Computed values

| Crystal | Space group | Case | Functional | Remark | Result |
|---|---|---|---|---|---|
| orthorhombic Zr2WO4(PO4)2 | - | point defect C_O, 8d site (0.07, 0.35, 0.87) | r2SCAN with HSE06 band edges | - | unpaired electrons (charge -2) 0.00 |
| Cs2 Te2 | Pbam | point defect F_Te | r2SCAN+rVV10 with HSE06 band edges | - | unpaired electrons (charge +1) 0.00; unpaired electrons (charge 0) 1; unpaired electrons (charge -1) 0.00 |
| Hf1 O4 Sn1 | Cmmm | point defect N_O, crystallographic site 4i, (x, y, z) = (0, 0.31, 0) | r2SCAN with HSE06 band edges | further charges may be stable | unpaired electrons (charge 0) 1; unpaired electrons (charge -1) 0.00 |
| Ba3 O6 Pt1 Zn1 | R-3c | point defect V_Ba | r2SCAN with HSE06 band edges | further charges may be stable | unpaired electrons (charge -1) 1; unpaired electrons (charge -2) 0.00 |
| Ba1 La2 S5 Zn1 | I4/mcm | point defect Zr_La | r2SCAN with HSE06 band edges | further charges may be stable | unpaired electrons (charge +1) 0.00; unpaired electrons (charge 0) 1 |
| As1 O5 Sb1 | P212121 | point defect H_i | r2SCAN with HSE06 band edges | further charges may be stable | unpaired electrons (charge +1) 0.00; unpaired electrons (charge 0) 1 |
| WO3 | P21/c | interstitial Co | r2SCAN with HSE06 band edges | further charges may be stable | unpaired electrons (charge +4) 1; unpaired electrons (charge +2) 3; unpaired electrons (charge 0) 1; unpaired electrons (charge -1) 4 |
| As1 Cd2 P3 Si2 | C2 | point defect V_Si | r2SCAN with HSE06 band edges | further charges may be stable | unpaired electrons (charge +2) 0.00; unpaired electrons (charge +1) 1; unpaired electrons (charge 0) 0.00; unpaired electrons (charge -2) 0.00; unpaired electrons (charge -3) 1; unpaired electrons (charge -4) 0.00 |
| Cd1 Ga1 Sb1 Se1 | R3m | point defect Mn_Ga | r2SCAN+rVV10 with HSE06 band edges | - | unpaired electrons (charge 0) 4; unpaired electrons (charge -1) 5 |
| CuHg2AlS4 | I-4 | Cu on Hg's site, site 2b at 0 0 0.5 | r2SCAN with HSE06 band edges | further charges may be stable | unpaired electrons (charge 0) 1; unpaired electrons (charge -1) 0.00 |
| Al1 Cu1 Mg2 Se4 | I-42m | point defect Be_Al | r2SCAN with HSE06 band edges | - | unpaired electrons (charge 0) 1; unpaired electrons (charge -1) 0.00 |
| Cd2 Hg1 O3 | R-3m | point defect Hg_Cd | r2SCAN with HSE06 band edges | - | unpaired electrons (charge +1) 1; unpaired electrons (charge 0) 0.00 |
| ceria (CeO2) | Fm-3m | point defect Ru_i | r2SCAN with HSE06 band edges | further charges may be stable | unpaired electrons (charge +4) 0.00; unpaired electrons (charge +3) 1; unpaired electrons (charge +2) 0.00 |
| Ca2 O3 Zn1 | Cmc21 | point defect Li_Zn | r2SCAN with HSE06 band edges | - | unpaired electrons (charge +1) 0.00; unpaired electrons (charge 0) 1; unpaired electrons (charge -1) 0.00 |
| beta-AgVO3 | Cm | point defect Ti_V, Wyckoff position 2a (0.42, 0, 0.64) | r2SCAN with HSE06 band edges | - | unpaired electrons (charge 0) 1; unpaired electrons (charge -1) 0.00 |
| cubic diamond (C) | - | point defect Li_i | r2SCAN with HSE06 band edges | further charges may be stable | unpaired electrons (charge +1) 0.00; unpaired electrons (charge 0) 1 |